Simulation summary

## fourth intermediate in the aqueous oxidation of the Ge-Si bond of Ge(OH)3-SiH3 (a cluster model of SiGe) by H2O2 with F⁻, 3 further explicit waters, etchant at 1 mol/L, its parts already together, multistep oxidation; at this point: with the bond broken and nothing in its place
B3LYP-D4/C-PCM results
Ge(central)–Si(leaving) bond length: 5.672 Å

## transition structure of aqueous Ge-Si bond scission by water in the Ge(SiH3)(OH)2-SiH3 cluster representing SiGe, no further explicit waters, etchant at 1 mol/L, direct path with no adduct; at this point: Ge-O forms, Ge-Si breaks and H transfer
B3LYP-D4/C-PCM results
Ge(central)–Si(leaving) bond length: 3.269 Å
modulus of the imaginary frequency ωi: 174 cm⁻¹
length of the forming Ge–O bond: 1.991 Å
forming bond–leaving group bond angle: 71 °

## first intermediate of oxidative wet etching of SiGe by H2O2, modelled as aqueous oxidation of the Ge-Si bond of the cluster Ge(SiH3)(OH)2-SiH3, no further explicit waters, etchant at 1 mol/L, multistep oxidation; at this point: adduct
B3LYP-D4/C-PCM results
Ge(central)–Si(leaving) bond length: 2.400 Å

## second transition state in the aqueous oxidation of the Ge-Si bond of Ge(OH)-Si at a corner of a ten-atom cage cut from silicon and capped with H, as on a (111) face, with Si elsewhere (a cluster model of SiGe) by peracetic acid, 3 further explicit waters, etchant at 1 mol/L, multistep oxidation; at this point: Ge-O forms, Ge-Si breaks and O-O breaks
B3LYP-D4/C-PCM results
Ge(central)–Si(leaving) bond length: 2.498 Å
modulus of the imaginary frequency ωi: 436 cm⁻¹
length of the forming Ge–O bond: 2.628 Å
forming bond–leaving group bond angle: 41 °

## ninth transition state in the aqueous oxidation of the Ge-Si bond of Ge(OH)3-SiH3 (a cluster model of SiGe) by peracetic acid with HF, 3 further explicit waters, etchant at 1 mol/L, its parts already together, multistep oxidation; at this point: Ge-O forms, O-O breaks and 3 H transfers
B3LYP-D4/C-PCM results
Ge(central)–Si(leaving) bond length: 3.177 Å
modulus of the imaginary frequency ωi: 409 cm⁻¹
length of the forming Ge–O bond: 2.375 Å
forming bond–leaving group bond angle: 32 °

## first transition state for breaking the Ge-Si bond between GeH3 and SiH3 (SiGe cluster model) by OH⁻ in the presence of N(CH3)4⁺ in water, 3 further explicit waters, etchant at 1 mol/L, its parts already together, direct path with no adduct; at this point: Ge-O forms and Ge-Si breaks
B3LYP-D4/C-PCM results
Ge(central)–Si(leaving) bond length: 3.087 Å
modulus of the imaginary frequency ωi: 58 cm⁻¹
length of the forming Ge–O bond: 1.912 Å
forming bond–leaving group bond angle: 171 °

## transition state in the aqueous cleavage of the Ge-Si bond of GeH3-SiH3 (a cluster model of SiGe) by HF with H3O⁺, 3 further explicit waters, etchant at 1 mol/L, its parts already together, direct path with no adduct; at this point: Ge-F forms, Ge-Si breaks and 3 H transfers
B3LYP-D4/C-PCM results
Ge(central)–Si(leaving) bond length: 3.032 Å
modulus of the imaginary frequency ωi: 672 cm⁻¹
length of the forming Ge–F bond: 1.929 Å
forming bond–leaving group bond angle: 165 °